MACE-MPA-0 (machine-learned potential) gives In3PAsBi (Imm2) a formation energy of -0.1 eV/atom. LDA predicts that In2AlAsSb2 (P3m1) has a formation energy of -0.2 eV/atom. PBE predicts that ordered Sc0.75Al0.25N (Cmmm) has a formation energy of -1.9 eV/atom. PBE+D3(BJ) predicts that Ga2TeSe (R3m) has a formation energy of -0.4 eV/atom. r2SCAN predicts that AuAlO2 (R-3m) (remark: doubtful: it includes the strain energy of another functional's geometry) has a formation energy of -1.8 eV/atom. PET-OMat-S (machine-learned potential) predicts that Ru2IrNiSi8 (P2/m) has a formation energy of -0.4 eV/atom. PBEsol gives SrPbTa2O6 (Fm-3m) (remark: doubtful: it includes the strain energy of another functional's geometry) a formation energy of -2.6 eV/atom. r2SCAN gives Ba3GeO5 (I4/mcm) a formation energy of -2.7 eV/atom. PBEsol predicts that ordered TlGaSe1.5Te0.25S0.25 (Amm2) (remark: doubtful: it includes the strain energy of another functional's geometry) has a formation energy of -0.5 eV/atom. SevenNet-0 (machine-learned potential) gives Bi3AlO6 (Imm2) a formation energy of -1.6 eV/atom. rev-vdW-DF2 gives wurtzite SiC (wurtzite starting geometry) a formation energy of -0.3 eV/atom. In experiments on SiC (cubic, beta, F-43m), the formation enthalpy is -65.3 kJ/mol, or -0.338 eV/atom (298.15 K). PBE predicts that LaTaO4 (Cmmm) (remark: doubtful: it includes the strain energy of another functional's geometry) has a formation energy of -3.0 eV/atom. PET-OMat-S (machine-learned potential) gives FePdB2 (Amm2) a formation energy of -0.1 eV/atom. rSCAN predicts that Mg3PbF8 (Pm-3m) (remark: doubtful: it includes the strain energy of another functional's geometry) has a formation energy of -3.3 eV/atom. optB88-vdW gives ScVB4 (Pmmm) (remark: doubtful: it includes the strain energy of another functional's geometry) a formation energy of -0.9 eV/atom. PBE predicts that Co2Cu (I4/mcm) (remark: doubtful: it includes the strain energy of another functional's geometry) has a formation energy of 0.4 eV/atom.